Calculated properties

At the PBEsol+SOC level, K2CuIrH6 (space group P-3m1) (+1% biaxial strain in the (0001) plane, other dimensions held) shows an energy relative to the unstrained cell of 0.446 meV/atom and a mean in-plane stress, positive in tension of 0.513 GPa.
At the optB86b-vdW level, monoclinic AcLaTl2SeS3 (space group No. 6) (remark: doubtful) shows a mean electron mass of 0.82 m_e.
According to PET-MAD-S 1.6 (machine-learned potential), tetragonal ordered Cs0.5Rb0.5SrAs (space group No. 99) has a bulk modulus of 19 GPa.
According to hybrid DFT (HSE06), Zn3STe2 (space group P63mc) (remark: doubtful: it includes the strain energy of another functional's geometry) has an energy of formation of -0.67 eV/atom.